Calculated properties

bare (10-10) facet of hexagonal wurtzite ZnO, C atom (in C2H6Al; bonded to 3 H and Al) of the adsorbed product of the step AlMe3 → AlMe2* + Me*, surface concentration Γ = 0.75 nm⁻² / HSE06 ΔSCF on r²SCAN+rVV10 geometries (remark: not checked against measurements; the product may have lower forms) / core-level C 1s binding-energy shift (relative to C bonded to 3 H and Al in gaseous AlMe3) -0.77 eV
pristine (001) facet of m-HfO2, Cl atom (bonded to 2 Hf of the surface) of reacted AlCl3 (split into AlCl2 (on Hf and O) and Cl (on Hf)), surface concentration Γ = 0.95 nm⁻² / r²SCAN ΔSCF on r²SCAN+rVV10 geometries (remark: not checked against measurements; the surface is metastable, as it has a lower form; other products may be lower) / core-level Cl 2p3/2 binding-energy shift (relative to Cl bonded to Al in gaseous AlCl3) -1.58 eV / initial-state part of the Cl 2p3/2 shift (relative to Cl bonded to Al in gaseous AlCl3) 0.14 eV / final-state (screening) part of the Cl 2p3/2 shift (relative to Cl bonded to Al in gaseous AlCl3) -1.72 eV
amorphous Ta2O5 surface with OH at an areal density of 4.7 nm⁻², C atom (bonded to H and 2 C; one of 5 alike) of intact adsorbed aniline, surface concentration Γ = 0.79 nm⁻² / r²SCAN on r²SCAN+rVV10 geometries (remark: one small patch, and a learned potential made the glass; the surface is metastable, as it has a lower form) / Bader charge of C (ground state) 0.03 e / Bader charge of C (with the core hole, counting its charge) -1.22 e / adsorbate's gain of Bader electrons with the core hole (which overstates the charge transfer) 0.10 / range of the initial-state C 1s shifts over the like atoms (highest less lowest) 0.20 eV
3C-SiC (F-43m) with Be on 6.25% of the Si sites (3.0×10²¹ cm⁻³), periodic array of neutral dopants, at the undoped r2SCAN lattice, site symmetry -43m, no spin-orbit coupling / LAK on r²SCAN geometries (remark: not checked against measurements; another form is close in energy, and other methods may prefer it; the band is ill-defined at some k-points; the mass is rough, as the band is strongly mixed) / band velocity relative to the undoped band's (corrected for the array's band folding, at the Fermi surface) 0.92
the reaction RuCl2(CO)3* + Al* → RuCl(CO)3* + AlCl* on Ru(0001) precovered with 13.2 Al per nm², 1.59 nm² cell / r²SCAN+rVV10//rev-vdW-DF2 (remark: the same calculation in rev-vdW-DF2 missed its lab check on clean surfaces' barriers; an adsorbed state may be short-lived; it may split as it lands; the surface itself rearranges; the search may have missed a lower arrangement of the layer; only an estimate, as no saddle converged) / activation barrier from the separately adsorbed reactants 0.33 eV
TaSi2 (P6222), Sc on Si's site, rich limits set by the pure elements or spontaneous vacancies, ignoring other compounds / RPBE on r²SCAN geometries (remark: not checked against measurements) / solution energy (Ta-rich, Sc from bulk Sc) 0.65 eV / solution energy (Si-rich, Sc from bulk Sc) 1.32 eV
cubic zirconium carbide (ZrC) (Fm-3m), under [100] uniaxial tensile stress / PBEsol / true tensile stress (at 1% tensile strain) 4.34 GPa / true tensile stress (at 2.5% tensile strain) 10.1 GPa / true tensile stress (at 5% tensile strain) 17.7 GPa / true tensile stress (at 7.5% tensile strain) 23.4 GPa
amorphous In-Ga-Zn oxide (In:Ga:Zn = 2:1:3), O atom (bonded to 1 In and 3 Zn; 2.84 Å from the defect) at an O vacancy holding one H (charge -1; as H on metal; the missing O was bonded to 2 In and 2 Zn; nearest metals Zn at 1.5 Å, In at 1.7 Å, Zn at 2.1 Å, In at 2.5 Å and In at 3.5 Å) / LAK on r²SCAN geometries (remark: such values missed their lab check; a learned potential made the glass; it may ionize in a larger cell; metals trap two of the electrons, and in HSE06 such forms are almost never as stable as charge +1) / quadrupole coupling C_Q of ¹⁷O 2.02 MHz
bare Cu(111), C atom (bonded to 3 H and C; one of 2 alike) of intact adsorbed ZnEt2, coverage 0.67 per nm² / RPBE ΔSCF on r²SCAN+rVV10 geometries (remark: its lab check passed, but had no case like this; at best metastable, as a reacted form is lower) / core-level C 1s binding energy (from the Fermi level, calibrated to one measured line) 284.15 eV
Se_N substitutional at a three-Ga-backed N dangling-bond site near the HfO2/GaN(0001) interface, d = 1.2 Å into GaN, interface 2: N-polar GaN(000-1)/HfO2 / HSE06 (remark: one site in one model; shallow levels aren't counted) / stable charge across the gap of GaN 0.00 e
(101)-oriented alpha-cristobalite SiO2 with a silanol number of 4.9 OH/nm2 (all single silanols), reaction O-SiH(NMe2)2* + MeOH → O-SiH(NMe2)(OMe)* + HNMe2 (co-reactant's ligand exchange; following O-H* + SiH(NMe2)3 → O-SiH(NMe2)2* + HNMe2; the grafted Si is bonded to one O of the surface), periodic cell with a 1.63 nm² cross section / RPBE//r²SCAN+rVV10 (remark: not checked against measurements) / adsorption energy before reaction (negative if bound) -0.26 eV / reaction energy (from the separated reactants to the separated products) -0.57 eV / reaction energy (from the separated reactants to the separated products, at the best site found) -0.66 eV / reaction energy (from the separated reactants to the adsorbed products, before desorption) -0.48 eV / desorption energy of the gaseous product -0.10 eV
rhombohedral Bi2Se3 (R-3m), interstitial H / DD-RSH-CAM + a hydrogenic model with r²SCAN's band mass (remark: a lower state may be missing; spin-orbit coupling matters here, and is left out; this method missed its lab check) / transition level above valence band (+1/0) 0.75 eV / transition level below conduction band (+1/0) 0.00 eV
a regular Ge-Ge bond with added 2 F near the interface of nitrided GeO2 on Ge(001), 1.1 Å into the Ge from interface 2 / HISS (remark: one site in one model; one charge is only metastable; includes a wider rearrangement of the stack; the same calculation in HSE06 missed its lab check) / transition level above valence band of Ge (+2/0) -0.28 eV / transition level above valence band of Ge (+1/0) -1.18 eV / transition level above valence band of Ge (0/-2) 1.35 eV
the reaction AlH(CH3)2* → Al(CH3)2* + H* on Al/Sc-terminated Al3Sc(111) precovered with 2.5 acac per nm², 2.03 nm² cell, acac: acetylacetonate / rev-vdW-DF2 (remark: the layer rearranges into a higher form than its reference, and a lower one may exist) / Al-H distance in the transition state (breaking bond) 2.12 Å / magnitude of the transition state's imaginary frequency (rigid slab) 224 cm-1 / net Bader charge on the adsorbate in the transition state -0.84 e / zero-point correction to the forward barrier -0.06 eV
gas-phase ligand exchange In(CH3)3 + Al(N(CH3)2)3 → In(N(CH3)2)(CH3)2 + Al(N(CH3)2)2(CH3) / collision-limit rate theory on PW6B95-D3(BJ)//ωB97X-D3(BJ) (remark: not checked against measurements; no saddle was found, and the real rate may be far lower; the pair may be trapped as a complex) / log10 of an upper bound on the rate constant in cm³ molecule⁻¹ s⁻¹ (100 °C, high-pressure limit) -14.4 / log10 of an upper bound on the rate constant in cm³ molecule⁻¹ s⁻¹ (200 °C, high-pressure limit) -13.2 / log10 of an upper bound on the rate constant in cm³ molecule⁻¹ s⁻¹ (300 °C, high-pressure limit) -12.5 / log10 of an upper bound on the rate constant in cm³ molecule⁻¹ s⁻¹ (400 °C, high-pressure limit) -11.9
breaking of the Si–O bond in the SiO2 model compound Si(OSiH3)(OH)2-OH by HF combined with H3PO4 under aqueous conditions, reactants plus 3 explicit H2O, preformed etchant complex conc. 1 M, associative mechanism / B3LYP-D4/C-PCM (remark: this method missed its lab check) / Gibbs energy rise at 25 °C (between the two points that set ωB97M-V's barrier) 55.0 kJ/mol